Simulation summary

Ir7Ni [Fm-3m] by SevenNet-0 (machine-learned potential) -> volume 14.3 Å³/atom
Nb2MoIr3Co6 [Pmmm], +1.2% biaxial strain in the (001) plane by PET-OMat-S (machine-learned potential) -> volume 13.2 Å³/atom